Simulation summary

Task: estimate the r2SCAN result for orthorhombic Fe2GeO5(001) surface [Cmcm] (d_slab = 14.2 Å).
Answer: electron affinity 6.37 eV

Q: What does HSE06 give for tetragonal ordered Zr0.5Ti1.5Ge(100) surface [I4mm] (d_slab = 3.7 Å)?
A: The workfunction is 3.59 eV.

Task: estimate the r2SCAN+D3(BJ) result for a 2D form of monoclinic V2Pt3S3Se7 [Cm] (N = 2 layers).
Answer: magnetization M 0.13 Bohr magnetons per atom

Q: What does PET-MAD-S 1.6 (machine-learned potential) give for orthorhombic HgZn2S2Te [Imm2]?
A: The atomic volume is 24.2 Å³ per atom.

Q: What does PBEsol give for a neutral iridium self-interstitial (Ir_i) in orthorhombic Sr2IrGe [Amm2] (supercell size: 32 atoms)?
A: The N(E) within ~0.4 eV of E_F is 0.605 states/eV per atom.

Task: estimate the r2SCAN+D3(BJ) result for a sheet of HfPt2S3Se3 [Cm] (2 layers).
Answer: cleavage energy E_cl 0.42 J m⁻²

Task: estimate the r2SCAN result for monoclinic Sn3Bi6Sb2As [C2/m].
Answer: N(E) within ~0.4 eV of E_F 0.520 states/eV per atom

Task: estimate the PBEsol result for monoclinic B3NPAs [Cm].
Answer: N(E) within ~0.2 eV of E_F 0.090 states/eV per atom, arithmetic mean of the Voigt and Reuss shear moduli 107.9 GPa, E_VRH 268.4 GPa, Poisson's ratio ν_H in the Hill approximation 0.244, isotropic aggregate V_P 9.041 km/s and v_t (polycrystal) 5.261 km/s

Task: estimate the HSE06+D3 result for a 2D form of monoclinic Sn2PtS6 [C2/m] (1-layer).
Answer: electron affinity 4.52 eV

Q: What does LDA give for a 2D form of rhombohedral InTe [R-3m] (1-layer)?
A: The harmonic average of the effective mass of holes over crystal directions is 2.859 m_e.

Q: What does EAM (force field) give for orthorhombic Ta3Ag2 [Fmmm] (remark: doubtful: it relaxed to a cell whose proportions differ from the given one's by over 8%)?
A: The arithmetic mean of the Voigt and Reuss shear moduli is 46.28 GPa, the E_VRH is 125.0 GPa, the stiffness matrix element C11 is 173.9 GPa, the stiffness matrix element C12 is 120.5 GPa, the stiffness matrix element C13 is 125.0 GPa and the stiffness matrix element C33 is 163.4 GPa.

Task: estimate the PBEsol result for neutral cobalt on the iridium site (Co_Ir) in rhombohedral Ti4Ir2Co [R-3m] (28-atom cell, μ_i = μ_i(pure element)).
Answer: formation energy E_f 1.18 eV